single-layer α-In2Se3-structured Al2S2Se with atomic planes S/Al/Se/Al/S from the bottom up, in a form with sixfold metals and the middle anion off-centre, on the polar form's lattice by DFT (PBEsol) (remark: not checked against measurements) → energy relative to the polar form -77.29 meV per 5-atom cell